Calculated properties

With PBEsol, we obtain for Hf substituting for Zr in hexagonal ZrP (P63/mmc) (1 in 16) a substitution energy of 0.20 eV.
Calculations on the (1 1 0) surface plane of ScPdCuSn (F-43m, cubic) (9.1 Å thick layer) with PBEsol yield a density of states within about 0.2 eV of the Fermi level of 0.503 states/eV per atom.
Calculations on Sn_Se in 1T-titanium diselenide (P-3m1, trigonal) (sublattice concentration 1/18) with TPSS (remark: doubtful: it includes the strain energy of another functional's geometry) yield a substitution energy of 1.84 eV.
Calculations on the (11-20) surface of RbHS (R3m) (7.7 Å film) with MVS yield an ionization potential of 4.85 eV.
With r2SCAN, we obtain for the (1 0 0) surface plane of FeTi2Si2 (P4/mbm, tetragonal) (12.0 Å thick layer) (remark: doubtful) a mean distance to the nearest neighbour of 2.440 Å, a distance between the film's outermost nuclei of 11.29 Å and a shortest distance between two atoms of 2.341 Å.
With PET-OMAD-S (machine-learned potential), we obtain for BaPtGaPbGe (Aem2, orthorhombic) a bulk modulus of 66 GPa.
Calculations on the (1 1 0) surface plane of Au5Sn4 (I4/m, tetragonal) (14.4 Å thick layer) with HSE06 yield a density of states within about 0.2 eV of the Fermi level of 0.339 states/eV per atom.
Calculations on ordered CsRbK0.5Na0.5As (P3m1, trigonal) with r2SCAN yield a formation energy of -0.44 eV/atom.